Calculated properties

Ni2Co5Cu (Cmmm) was studied in MS-B86bl, where its density of states within about 0.2 eV of the Fermi energy equals 0.844 states/eV per atom, its spin polarization around the Fermi energy equals -65.68 % and its largest local magnetic moment (spin contribution) equals 1.838 μB.